Computed values

compound  symmetry  method  result
FeB2O3F2  Cmc2_1  r²SCAN+U  maximum on-site magnetic moment 3.44 μ_B; saturation magnetic polarisation J_s 0.00 T; energetic preference for ferromagnetism over the lowest-lying alternative ordering -1 meV per magnetic atom
UNpFeB6  Pbam  r2SCAN  maximum on-site magnetic moment 2.87 μ_B; saturation magnetic polarisation J_s 0.67 T; magnitude of the spin polarization at the Fermi level 52 %; energetic preference for ferromagnetism over the lowest-lying alternative ordering 31 meV per magnetic atom